Computed values

DFT-r2SCAN predicts that tetragonal B₂Ni₂Ta (space group #139) (lattice parameters set to HfNi₂B₂ values) has a resistivity from phonons at 300 K (in the basal plane) of 30.11 μΩ cm, a resistivity from phonons at 300 K (along c) of 10.80 μΩ cm, an electron-phonon coupling constant λ of 0.404 and an electrons' mean free path at 300 K of 5.824 nm.